Calculated properties

HSE run on MgO (magnesia), Va(Mg)-N(O), charge state 0, total spin 1/2, point group approx. Cs (remark: this charge is never the stable one) finished: net spin on all the Mg atoms = 0.04 electrons, net spin on all the N atoms = 0.70 electrons, net spin on all the O atoms = 0.26 electrons